- baddeleyite-type hafnium dioxide, As on the O site, 3-fold Hf-coordinated O site, mean distance 2.08 Å, total magnetic moment 0 μB for q = +7 and 1 μB for q = +6: hybrid DFT (HSE06) (remark: it has rearranged away from the named sites; one charge is never the lowest (negative U); an unsure charge correction; the host also self-traps holes; such energies were too low in their lab check) vertical optical ionization energy, hole to the valence band, initial charge state +7 4.41 eV
- β-Si3N4 (P63/m), Sb on N's site, on the N site with 3 Si neighbours at a mean 1.74 Å, net spin 0 μB at charge 0 and 1 μB at charge -1: HISS (remark: it has rearranged away from the named sites; one charge is never the lowest (negative U); such values missed their lab check) E_opt (vertical), electron photoionization to the conduction band from charge -1 2.87 eV, vertical emission energy for radiative hole capture at charge state -1 3.75 eV